Simulation summary

formula, symmetry, case, method, DOS within ~0.4 eV of E_F [states/eV per atom]
Sc5Ge3, "P63/mcm, No. 193", "Sn replacing Ge, 1 out of 12", PBEsol, 0.677
MgLaIr2Ge2, "P-3m1, No. 164", "Ca replacing La, 1 out of 6", SCAN+rVV10, 0.466